DFT results

Task: estimate the PBEsol result for Ni2Cu in #71.
Answer: ΔHf 0.04 eV/atom

Task: estimate the HSE06 result for Zr2GeC MAX phase in P63/mmc.
Answer: ΔHf -0.95 eV/atom

Task: estimate the vdW-DF3-opt2 result for C10Br8 in #14.
Answer: ΔHf 0.13 eV/atom

Task: estimate the MACE-MPA-0 (machine-learned potential) result for Sc5Mn4Pd in P4/mmm.
Answer: ΔHf -0.15 eV/atom

Task: estimate the SOGGA result for Ta2Nb4As3P3 in #8 (remark: doubtful: it includes the strain energy of another functional's geometry).
Answer: ΔHf -0.90 eV/atom

Q: What does PET-OMat-S (machine-learned potential) give for Fe3Sn4 in #12?
A: The ΔHf is 0.02 eV/atom.

Q: What does PBEsol give for Cd4Te3S in Pm-3m?
A: The ΔHf is -0.26 eV/atom.

Q: What does PET-MAD-S 1.6 (machine-learned potential) give for Cu3ZnAl2 in #123?
A: The ΔHf is -0.18 eV/atom.

Q: What does r2SCAN give for KInBa2Br6 in #146?
A: The ΔHf is -2.12 eV/atom.

Q: What does LDA give for C2H12Tl2N2 in P21/c (remark: doubtful: it includes the strain energy of another functional's geometry)?
A: The ΔHf is 0.00 eV/atom.

Q: What does PET-MAD-S 1.6 (machine-learned potential) give for Sn2As2Se5 in #164 (P-3m1 order with 14% unlike pairs) (remark: doubtful: it includes the strain energy of another functional's geometry)?
A: The ΔHf is -0.20 eV/atom.

Q: What does LDA give for CeAu4ZnGa in #131 (remark: doubtful: it includes the strain energy of another functional's geometry)?
A: The ΔHf is -0.45 eV/atom.

Q: What does r2SCAN give for Cu2CdSiSe2Te2 in Fmm2?
A: The ΔHf is -0.34 eV/atom.

Task: estimate the r2SCAN result for Mg2Ga in #12.
Answer: ΔHf -0.07 eV/atom
Experiment gives Mg2Ga (P-62c) a formation enthalpy of -27.2 kJ/mol (derived from measured fusion and liquid mixing enthalpies, fusion and mixing calorimetry).

Q: What does LAK give for CsSrH3 in Pm-3m?
A: The ΔHf is -0.51 eV/atom.

Task: estimate the optPBE-vdW result for FeCoNi2 in #139.
Answer: ΔHf -0.05 eV/atom